Calculations on an H atom (of a hydroxyl; nearest O at 0.966 and 2.90 Å; its O has In at 2.23 Å (which has 5 O), In at 2.26 Å (5 O), Zn at 2.37 Å (4 O)) at interstitial H (charge +1; as a hydroxyl; nearest metals In at 2.7 Å, In at 2.8 Å, Zn at 2.9 Å, In at 3.2 Å and In at 3.6 Å) in amorphous InGaZnO4 of low density (4.75 g/cm³) with HSE06 on r²SCAN geometries (remark: such values missed their lab check, which had only other elements; a learned potential made the glass; includes a lasting rearrangement of the glass) yield a ²H quadrupole coupling constant C_Q of 0.309 MHz and an EFG tensor asymmetry of 0.02.

Calculations on an inhibitor layer of phenol (bound by phenol → C6H5O* + H*, opening a bond of the surface) on model SiOCH: methylated a-SiO2, 2.8 Si-CH3 nm⁻², 1.4 OH nm⁻² (1.45 nm² periodic slab model) with r²SCAN+rVV10 (remark: this method missed its lab check on layers' densities and losses; one patch of a glass that a learned potential made; the slab may have a lower form; this layer may not form) yield a saturation coverage θ_sat (filled until no sites remain or further molecules gain over 0.5 eV less than the first) of 3.4 molecules per nm².